compound & symmetry & theory & remark & energy of mixing from ZrTe and ZrS in the Pnma structure [meV/atom] \\
\hline
Zr4Te3S & Pm & DFT-HSE06 & doubtful: the cell and its end members may not have kept one structure & 76.82 \\